DFT results

formula & symmetry & theory & result \\
\hline
HfAgZn & P-6m2 & r²SCAN & electronic density of states N(E_F) with SO coupling 0.53 per eV per atom \\
orthorhombic Sc2HfRh3Ge3 & Amm2, #38 & r²SCAN & electronic density of states N(E_F) with SO coupling 0.47 per eV per atom \\
DyAuPb & F-43m & r²SCAN & electronic density of states N(E_F) with SO coupling 0.06 per eV per atom \\
Hf3TaFe8 & R3m & r²SCAN & electronic density of states N(E_F) with SO coupling 0.49 per eV per atom; E_coh with spin-orbit coupling 5.41 eV per atom \\